DFT results

Crystal & System & Theory & Remark & ΔEB(Zn 1s, initial state) with respect to the pristine-film Zn average [eV] & Initial-state ΔBE(Zn 1s) vs. the same atom without the defect [eV] \\
\hline
low-density amorphous structure of InGaZnO₄ at 4.75 grams per cubic centimetre & Zn atom (bonded to 4 O; 3.96 Å from the defect) at an O vacancy holding two H (charge 0; as two H on metals; the missing O was bonded to 2 In and 1 Ga; nearest metals Ga at 1.7 Å, In at 2.0 Å, In at 2.4 Å, Ga at 3.3 Å and Zn at 3.8 Å) & r2SCAN & not checked against measurements; a learned potential made the glass; with the core hole its sign may differ & 0.00 & -0.04 \\